When LaO$_{3}$Y in #164 (biaxially strained by +3% in the (0001) plane, cell otherwise fixed) is calculated with GGA-PBEsol (remark: doubtful), the hole effective mass (harmonic mean over directions) is 1.070 m_e.

We ran TPSS on BaCsI$_{3}$ in #221 (remark: doubtful) and found that its hole effective mass (harmonic mean over directions) is 1.764 m_e.

When anatase HfO$_{2}$ in #141 is calculated with LDA (VWN) (remark: doubtful), the hole effective mass (harmonic mean over directions) is 1.054 m_e.

When Mg$_{5}$O$_{6}$Zn in #157 (+3% equibiaxial strain in (10-10)) is calculated with r²SCAN (remark: doubtful), the hole effective mass (harmonic mean over directions) is 1.442 m_e.

We ran GGA-PBEsol on ordered RbCl$_{0.6}$Br$_{0.4}$ in #71 (biaxially strained by +1% in the (001) plane, cell otherwise fixed) (remark: doubtful) and found that its hole effective mass (harmonic mean over directions) is 1.966 m_e.

When SrAl2HfO6 in I-42m is calculated with r²SCAN, the hole effective mass (harmonic mean over directions) is 1.009 m_e.

When O$_{6}$Pb$_{2}$SnZr in #123 (at a pressure of 8 GPa) is calculated with LDA, the hole effective mass (harmonic mean over directions) is 0.445 m_e.

We ran r²SCAN on rutile F$_{2}$Zn (-1.5% strain applied along the [001] axis) (remark: doubtful) and found that its hole effective mass (harmonic mean over directions) is 1.707 m_e.

We ran GGA-PBEsol on ordered In$_{0.2}$Ga$_{0.8}$N in #160 (-1.5% equibiaxial strain in (0001)) and found that its hole effective mass (harmonic mean over directions) is 0.401 m_e, its E(ε) − E(0) is 6.244 meV atom⁻¹ and its mean biaxial stress (tension positive) is -5.599 GPa.

When InGaS2 in P63mc is calculated with r2SCAN+rVV10, the hole effective mass (harmonic mean over directions) is 0.356 m_e.

We ran GGA-PBEsol on ordered Hf$_{0.25}$Zr$_{0.25}$Ti$_{0.5}$O$_{2}$ in #21 (-1.6% strain applied along the [001] axis) (remark: doubtful) and found that its hole effective mass (harmonic mean over directions) is 2.680 m_e.

We ran PBE+D3 on ordered ZnGeAs$_{0.5}$P$_{1.5}$ in #5 (at a pressure of 1.5 GPa) and found that its hole effective mass (harmonic mean over directions) is 0.184 m_e.

When Al$_{2}$LuO$_{6}$Y in #155 is calculated with LAK, the hole effective mass (harmonic mean over directions) is 0.953 m_e.

We ran GGA-PBE on beta-NOTa in #14 (+1.5% strain applied along the [100] axis) (remark: doubtful) and found that its hole effective mass (harmonic mean over directions) is 1.161 m_e.

We ran GGA-PBE on ordered In$_{1.5}$Al$_{0.5}$O$_{3}$ in #146 (-1.6% strain applied along the [0001] axis) (remark: doubtful) and found that its hole effective mass (harmonic mean over directions) is 2.501 m_e.

When YSc2In2N5 in Cm (+2% biaxial strain in the (001) plane, other dimensions held) is calculated with GGA-PBEsol, the hole effective mass (harmonic mean over directions) is 0.722 m_e, the E(ε) − E(0) is 12.74 meV atom⁻¹ and the mean biaxial stress (tension positive) is 8.067 GPa.